Simulation summary

| Crystal | Space group | Case | Method | Remark | Result |
|---|---|---|---|---|---|
| Au4 Ba2 Ge3 Zn1 | P-4m2, tetragonal | Sb at the Ge position (4-fold site), doped with 16.7% antimony | LDA | - | density of states within about 0.4 eV of the Fermi level 0.460 states/eV per atom |
| Al1 H6 Nd1 | R-3m, rhombohedral | (11-20) face, thickness t = 15.7 Å | PBEsol | doubtful | largest spin moment on one atom 2.902 μB |
| 1T-SiTe2 | P-3m1, trigonal | Pd at the Si position, on 1 of 9 sublattice sites | LDA | - | density of states within about 0.4 eV of the Fermi level 0.393 states/eV per atom |
| Cu3 Sr5 | Fmmm, orthorhombic | neutral Cu vacancy (9-fold site), 32-atom host supercell | PBEsol | doubtful: it relaxed to a cell whose proportions differ from the given one's by over 8% | density of states within about 0.4 eV of the Fermi level 0.738 states/eV per atom |